At the HSE06@PBE level, ZrSi<sub>3</sub>O<sub>8</sub> in P3 shows a calculated widest gap near the Fermi level of 6.823 eV and a calculated gap between filled and empty levels of 6.823 eV. At the PBE level, half-Heusler NbFeSb (110) (thickness t = 6.3 Å) (remark: doubtful) shows a surface energy of 1.94 J/m². At the PET-OMat-S (machine-learned potential) level, a neutral Ge-site vacancy (site 3 of 4) in Ge<sub>2</sub>Si in C2/m (Si-rich limit, 36-atom supercell) shows a defect formation energy of 2.52 eV. According to PBE, a neutral W-site vacancy (next to 5 Mo and 3 W) in ordered W<sub>0.375</sub>Mo<sub>0.625</sub> in C2/m (simulation box of 32 atoms) has a density of states within about 0.4 eV of the Fermi level of 0.579 states/eV per atom. At the PBE level, ordered Hf<sub>0.5</sub>Zr<sub>0.5</sub>N (11-20) in P-6m2 (thickness t = 9.4 Å) shows a density of states within about 0.2 eV of the Fermi level of 0.504 states/eV per atom. At the PBE level, ordered Ta<sub>0.5</sub>Nb<sub>0.5</sub> in R-3m shows a density of states within about 0.4 eV of the Fermi level of 1.299 states/eV per atom. According to LDA, an In-on-Sn substitution in ordered Sn<sub>0.5</sub>Si<sub>0.5</sub>O<sub>2</sub> in Cmmm (1 out of 4) has a lattice constant a of 6.256 Å, a lattice constant b of 6.433 Å, a lattice constant c of 2.927 Å, a mean distance from the doped site to its 6 nearest neighbours of 2.080 Å and a change in volume per atom of 1.183 %. At the PBEsol level, the (110) surface of Heusler TiRu2Al in Fm-3m (6.4 Å film) shows a work function of 4.71 eV.